First-principles data

formula, symmetry, system, theory, remark, result
intermetallic MgHfPtZn, "F-43m, no. 216", -, optB88-vdW, -, mean density of states in a window of roughly ±0.4 eV centred on EF 0.435 states/eV per atom
intermetallic Sr2PdAg, "Fm-3m, no. 225", "(110) face, 13.2 Å film", mTASK, -, work function 1.43 eV
double perovskite Ca2CoTeO6, -, -, rMS-RPBEl, doubtful: it includes the strain energy of another functional's geometry, formation enthalpy -1.79 eV/atom
ScCuHfS4, Imma, "P substituting for S (next to 1 Cu, 1 Hf and 2 Sc), 1 in 16", MS-PBEl, doubtful: it includes the strain energy of another functional's geometry, energy of substitution 2.37 eV
Hf2Zr2Ti3N7 (hafnium zirconium titanium nitride), "R3m, no. 160", -, r2SCAN+SOC, doubtful: it includes the strain energy of another functional's geometry, formation enthalpy -1.89 eV/atom
Ba2Ag4Sn3Ge, P-4m2, "neutral Ge interstitial, 30-atom cell", HSE03, -, mean density of states in a window of roughly ±0.4 eV centred on EF 0.389 states/eV per atom
InAl2N2As, "Cm, no. 8", "C atom occupying a N lattice site (site 1 of 4), 1 in 12", PBEsol, -, mean density of states in a window of roughly ±0.4 eV centred on EF 0.068 states/eV per atom
BiSbSe2Te, P21/m, -, LDA, -, atomic volume 28.2 Å³/atom
wurtzite magnesium telluride, -, "Re atom occupying a Mg lattice site, 1 in 24", r2SCAN, -, unit-cell edge length a 4.572 Å; c 7.460 Å; average of the 4 shortest interatomic distances from the doping site 2.772 Å; ΔV/V (per-atom volumes) -0.128 %
InAl2Sb3, Pm, "neutral Al vacancy (site 3 of 4), 24-atom cell, from the pure elements", LDA, doubtful: it includes the strain energy of another functional's geometry, E_f 2.44 eV
intermetallic Co5Al, "P-62m, no. 189", "neutral Co-site vacancy (next to 2 Al and 10 Co), 36-atom cell, Al-rich", PBEsol, -, E_f 1.59 eV
ScRhCoSi2, I-4m2, "neutral Rh-on-Co antisite, 25-atom cell", PBEsol, -, mean density of states in a window of roughly ±0.4 eV centred on EF 0.479 states/eV per atom
RbLiPbCl6, P312, "(11-20) surface, 13.2 Å film", PBEsol, -, E_surf 0.23 J m-2
Ca3Ni2Zn2Sb4 (calcium nickel zinc antimonide), "P-3m1, no. 164", -, HSE06, -, mean density of states in a window of roughly ±0.4 eV centred on EF 0.423 states/eV per atom
intermetallic Co5NiIn2, "I4/mmm, no. 139", -, PBEsol+DMFT, -, largest long-lived d-shell local moment in the paramagnetic state 1.064 μB; largest instantaneous d-shell magnetic moment 1.641 μB; QP mass enhancement 3.278
Ga6Al2P7Sb, P1, "neutral Ga-on-P antisite (site 7 of 7), 32-atom cell, from the pure elements", HSE06, doubtful: it includes the strain energy of another functional's geometry, E_f 3.00 eV